copper iron sulfide(112) [I-42d]
functional: r2SCAN
remark: may be polar
surface energy σ: 0.74 J m⁻²

Cu3Hg2Al2(001) [I4/mmm]
functional: r2SCAN
surface energy σ: 0.28 J m⁻²

V5Pd25Te8 [I4/m], (110) surface
functional: PBEsol
surface energy σ: 1.08 J m⁻²

CsAlGeO4(011) [Pma2]
functional: r2SCAN
surface energy σ: 0.94 J m⁻²

RePt8 [I4/mmm], (110) surface
functional: r2SCAN
surface energy σ: 1.79 J m⁻²

Gd5IrSb4(310) [I4/m]
functional: r2SCAN+rVV10
surface energy σ: 0.76 J m⁻²

GdY17Ga6O36(31-1) [Cm]
functional: r2SCAN
remark: may be polar
surface energy σ: 1.36 J m⁻²

Ca7GeTe8F48(101) [Imm2]
functional: r2SCAN
surface energy σ: 0.23 J m⁻²

LiAl5Sb4Te2 [C2], (021) surface
functional: r2SCAN+rVV10
surface energy σ: 0.64 J m⁻²

KBTeO5(100) [Pna21]
functional: r2SCAN
remark: may be polar
surface energy σ: 0.96 J m⁻²

BiOS(103) [I4/mmm]
functional: r2SCAN+rVV10
surface energy σ: 0.70 J m⁻²

CuGaCOCl4 [P-1], (011) surface
functional: r2SCAN+rVV10
remark: perhaps lowered by a distortion
surface energy σ: 0.11 J m⁻²

Li5Ag4AuSc6In4O20(010) [C2/m]
functional: r2SCAN
surface energy σ: 1.30 J m⁻²

(CO2)2(SO3) [P21], (103) face
functional: r2SCAN+rVV10
surface energy σ: 0.14 J m⁻²

Mo2NiRu(001) [Pmmn], spin polarization neglected
functional: r2SCAN
surface energy σ: 2.53 J m⁻²

MgHf4N2S4(001) [P2/m]
functional: r2SCAN
surface energy σ: 0.75 J m⁻²

W4Mo [I4/mmm], (118) surface
functional: r2SCAN
surface energy σ: 3.70 J m⁻²

Li2MgNi(221) [F-43m], spin polarization neglected
functional: r2SCAN
surface energy σ: 0.91 J m⁻²

hexagonal yttrium disilicide(11-22)
functional: LDA
surface energy σ: 0.85 J m⁻²

NiRuTe4 [P21/c], (100) surface
functional: r2SCAN+rVV10
surface energy σ: 0.79 J m⁻²

BaPt12(100) [I4/mmm]
functional: r2SCAN
surface energy σ: 1.39 J m⁻²

Ti2Cr2ZnSi7(130) [C2/c]
functional: r2SCAN
surface energy σ: 1.53 J m⁻²

Ba8SnO6 [Amm2], (011) surface
functional: r2SCAN
surface energy σ: 0.43 J m⁻²

copper(I) perrhenate(001) [I41/a]
functional: r2SCAN+U+rVV10
surface energy σ: 0.24 J m⁻²